DFT results

At the r2SCAN+rVV10 level, TiNiPd2 (space group P4/mmm, no. 123) (at a pressure of 3 GPa) shows a theoretical Eg of 0.00 eV.
According to PBEsol, InGaSbAs (space group Pmc2_1, no. 26) has a theoretical Eg of 0.00 eV.
At the HSE06 level, BeCd3S4 (space group I-42m, no. 121) (fixed BeCd3Se4 cell) shows a theoretical Eg of 2.28 eV.
According to MGGAC, SnPtS4 (space group P2/m) has a theoretical Eg of 0.30 eV.
According to HISS, Ag4Pt2GaSi (space group P-6m2, no. 187) (fixed Mg4Pt2GaSi cell) has a theoretical Eg of 0.00 eV.
At the HSE06 level, KMgCuS2 (space group P2/c, no. 13) (+3% shear, axes [001] and [010]) shows a theoretical Eg of 3.66 eV.
At the rSCAN level, YTiC (space group P4/nmm, no. 129) shows a theoretical Eg of 0.00 eV.
According to GFN1-xTB (tight binding), SiC (space group Imm2) (-1.5% biaxial strain in the (001) plane) has a theoretical Eg of 1.17 eV. When unstrained SiC (4H, P63mc) is measured, the band gap is 3.23 eV (indirect).